First-principles data

crystal	functional	remark	harmonic heat capacity at 500 K [kJ/(kg K)]	harmonic heat capacity at 600 K [kJ/(kg K)]
amorphous Hf0.62Si0.38O1.69N0.21	r2SCAN+rVV10	a learned potential made the glass	0.406	0.424